Calculated properties

r2SCAN meta-GGA predicts that Be2Al2O5 (space group Cm, no. 8) has a net moment of 0.0 μB/atom.
r2SCAN+rVV10 gives chalcopyrite-ordered InGaAs2 a net moment of 0.0 μB/atom.